Simulation summary

When ScMg3Ag2 (space group P6_3/mmc, hexagonal) is calculated with DFT-r2SCAN, the plasma energy ħω_p is 4.28 eV, the rms band velocity at the Fermi level is 4.59 ×10⁵ m/s, the product of electrical resistivity ρ and carrier mean free path λ is 13.3 ×10⁻¹⁶ Ω m², the minimum plasma frequency is 4.05 eV, the max. plasma freq. is 4.40 eV and the ρλ along the most favorable axis is 12.4 ×10⁻¹⁶ Ω m².